According to LAK on r²SCAN geometries, an O atom (bonded to 1 In and 2 Ga; 2.92 Å from the defect) at an O vacancy holding one H (charge +1; as H on metal; the missing O was bonded to 1 In and 2 Ga; nearest metals Ga at 1.9 Å, Ga at 1.9 Å, In at 2.4 Å, In at 3.4 Å and Ga at 3.5 Å) in a-InGaO (In:Ga = 1:1) (remark: such values missed their lab check; a learned potential made the glass) has a ¹⁷O C_Q of 4.94 MHz.
At the RPBE-D3//r²SCAN+rVV10 level, ZnEt2 adsorbed on hydroxylated α-Al2O3(1-102), with 4.1 terminal OH and 4.1 bridging OH per nm² (coverage 0.82 per nm², intact) (remark: not checked against measurements) shows an adsorption energy, defined as E(adsorbate/surface) − E(surface) − E(free adsorbate) of -1.06 eV.
According to r²SCAN on r²SCAN+rVV10 geometries, a surface Ti atom (bonded to 5 O, and to F of the adsorbate; 0.6 Å below the adsorbate-free surface's top heavy atom) beside reacted ClF3 (split into ClF2 (on O) and F (on Ti)) on bare, unpassivated (101) surface of the anatase polymorph of TiO<sub>2</sub> (coverage 0.86 × 10¹⁴ cm⁻²) (remark: other products may be lower) has a Bader effective charge of titanium in the ground state of 2.36 e.
According to r2SCAN, a Zn atom (with a share of the trapped electrons; neighbours O at 1.94, 2.11 and 2.26 Å; nearest metal Zn at 2.37 Å; 3.62 Å from the defect) at interstitial H (charge -1; as a hydroxyl; nearest metals Ga at 2.3 Å, Zn at 2.4 Å, Ga at 2.6 Å, Ga at 2.7 Å and Zn at 2.8 Å) in amorphous Ga-Zn oxide (Ga:Zn = 1:2) (remark: not checked against measurements; a learned potential made the glass; it may ionize in a larger cell; metals trap two of the electrons, and in HSE06 such forms are almost never as stable as charge +1; without the cell's charged background, about 0.2 eV higher per unit of positive charge; with the core hole its sign may differ) has an initial-state Zn 1s core-level binding energy shift relative to the Zn average in the defect-free film of 0.28 eV and a defect-induced initial-state shift in the Zn 1s binding energy of the same atom of -0.43 eV.
At the r²SCAN+rVV10 level, the reaction SiCl3* + H* → SiCl2* + HCl(g) (elimination from an adsorbed fragment; the group's Cl leaves with the other site's H) at two neighbouring atoms of a step's edge (Si-SiCl3 and Si-H) on otherwise H-saturated Si(001)(2×1) containing SB steps without rebonding (4.73 nm² supercell) (remark: not checked against measurements) shows a reaction energy to the separated products at the best site found of 2.34 eV.
According to r²SCAN molecular dynamics, the recoil ejection of AlH from the surface of clean Al(111) + 3.6 H/nm² (single 3.645 eV recoil event, entire AlH fragment knocked perpendicularly away from the surface, initially held by 6 Al–Al bonds with its Al atom 1.61 Å lower than the highest atom, lateral cell area 0.83 nm², 0 K) has a vertical displacement of AlH at 10.19 fs of 0.510 angstrom, a vertical displacement of AlH at 21.2 fs of 1.04 angstrom, a vertical displacement of AlH at 33.24 fs of 1.57 angstrom, a vertical displacement of AlH at 46.35 fs of 2.06 angstrom, a vertical displacement of AlH at 61.75 fs of 2.51 angstrom and a vertical displacement of AlH at 85.95 fs of 3.03 angstrom.
According to r2SCAN, NbSi2 (P6222) (C40 structure, in tension along [0001], other stresses relaxed) (remark: past the first instability in r2SCAN) has a stored elastic energy at 17.5% elongation of 359.1 meV/atom, a stored elastic energy at 20% elongation of 438.2 meV/atom and a stored elastic energy at 22.5% elongation of 516.4 meV/atom.
According to r2SCAN, ruthenium (Fm-3m) ([211] tensile deformation with full transverse and shear relaxation) (remark: past the first instability in r2SCAN) has a volumetric strain at a tensile strain of 7.5% of 4.1 %, a volumetric strain at a tensile strain of 10% of 5.6 %, a volumetric strain at a tensile strain of 12.5% of 7.1 %, a volumetric strain at a tensile strain of 15% of 8.4 %, a volumetric strain at a tensile strain of 17.5% of 9.7 % and a volumetric strain at a tensile strain of 19% of 10.3 %.
According to r²SCAN+rVV10//rev-vdW-DF2, adsorbed CHC(C)O on Al/Ru-terminated RuAl(110) (remark: the same calculation in rev-vdW-DF2 missed its lab check; the slab's lower magnetic state isn't used) has a formation energy referenced to gas-phase CH<sub>4</sub>, H<sub>2</sub>O and H<sub>2</sub> of 4.63 eV.
According to RPBE on r²SCAN geometries, Be dissolved in iridium oxide (P4<sub>2</sub>/mnm) (chemical potentials bounded by the elemental phases or spontaneous vacancy formation, competing compounds not considered) (remark: not checked against measurements) has an equilibrium interstitial diffusion activation energy Q in the Ir-rich limit, measured from its lowest-energy site of 1.86 eV and an equilibrium interstitial diffusion activation energy Q in the O-rich limit, measured from its lowest-energy site of 3.68 eV.
At the ωB97M-V/SMD//B3LYP-D4 level, the Si-N cleavage reaction in silicon nitride wet etching by aqueous OH⁻ (model cluster Si(OH)<sub>3</sub>-NH<sub>2</sub>) (1 M etchant, 6 more waters treated explicitly, associative channel) (remark: this method missed its lab check) shows a relative Gibbs energy of the pre-reactive complex (25 °C, separated reactants as zero) of -16.0 kJ/mol, a ΔG(separated reactants → TS1) for Si-O formation with 2 H transfers at 25 °C of 33.5 kJ/mol, a ΔG(separated reactants → intermediate adduct) at 25 °C of -12.5 kJ/mol, a G<sub>rel</sub>(TS2) at 25 °C (Si–N bond rupture, isolated reactants = 0) of -10.6 kJ/mol and a ΔG<sub>PC</sub> relative to isolated reactants (T = 25 °C) of -62.3 kJ/mol.
According to HISS, a vacancy of Hf next to a vacancy of O in monoclinic HfO2 (P21/c) (on the O site with 3 Hf neighbours at a mean 2.08 Å, net spin 0 μB at charge -2 and 1 μB at charge -3, in a metastable form at charge -2) (remark: such values missed their lab check) has an E<sub>rel</sub> (q = -2, from the q = -3 geometry) of 1.31 eV, a Huang-Rhys parameter for charge state -2, from the relaxed geometry of charge state -3 of 43, an accepting-mode phonon energy ħΩ for charge state -2, along the -2/-3 configuration coordinate of 26 meV, an E<sub>rel</sub> (q = -3, from the q = -2 geometry) of 1.21 eV, a Huang-Rhys parameter for charge state -3, from the relaxed geometry of charge state -2 of 40 and an accepting-mode phonon energy ħΩ for charge state -3, along the -2/-3 configuration coordinate of 25 meV.